Calculated properties

## CuVN2 in R-3m
r2SCAN+D3(BJ)-ATM results
volume per atom: 9.0 Å^3/atom